Computed values

We ran HSE06 hybrid DFT on Sc2Hf5O13 (space group No. 1) and found that its net magnetic moment μ is 0.0 μB/atom.
When CsPrF4 (space group No. 62) (ion: F, by: vacancy, directions: 1) is calculated with r2SCAN+rVV10 (on a learned potential's structures, which DFT didn't relax again where its forces were small, with any size correction from that potential's own relaxations), the V_F hopping barrier E_mig for the easiest percolating pathway is 0.19 eV.
When Hf5W3O19 (space group No. 2) is calculated with r2SCAN meta-GGA, the modulus of rigidity (G) is 50 GPa and the tensile modulus is 137 GPa.
When Ga4Ti7O16 (space group No. 194) is calculated with r2SCAN meta-GGA (remark: the magnetic order is undecided), the max. atomic moment is 0.64 μ_B, the saturation magnetic polarisation Js is 0.00 T, the spin polarization ratio at the Fermi energy (absolute value) is 0.00 % and the energy of the lowest non-ferromagnetic order relative to the ferromagnetic state is -14 meV per magnetic atom.
When the (100) surface of Ni3CoTe8 (space group Pmma) (no spin) is calculated with r2SCAN meta-GGA, the surface energy γ is 0.5 J/m^2.
We ran r2SCAN meta-GGA on the Cd2Zn3O5 (100) surface (space group No. 33) and found that its ionization potential (IP) is 5.7 eV.
When Cu23O12 (space group No. 16) is calculated with r2SCAN meta-GGA (remark: the magnetic order is undecided), the net magnetic moment μ is 0.0 μB/atom.
When Li4SrCa3Al4N8 (space group No. 1) is calculated with DD-r2SCANH with spin-orbit coupling, the difference between the lowest direct and fundamental band gaps (E_dir − Eg) in DD-r2SCANH is 0.04 eV.
We ran r2SCAN meta-GGA on Sc3Zr6C8 (space group No. 162) (remark: the magnetic order is undecided) and found that its max. atomic moment is 0.03 μ_B, its saturation magnetic polarisation Js is 0.04 T and its spin polarization ratio at the Fermi energy (absolute value) is 52 %.
When IrSb (space group No. 194) is calculated with r2SCAN meta-GGA, the heat of formation is -0.2 eV per atom.
When the orthorhombic dichromium boride (010) surface is calculated with r2SCAN meta-GGA, the surface energy γ is 3.1 J/m^2.
When NaHfTi2N4 (space group No. 160) is calculated with r2SCAN meta-GGA, the modulus of rigidity (G) is 111 GPa and the tensile modulus is 275 GPa.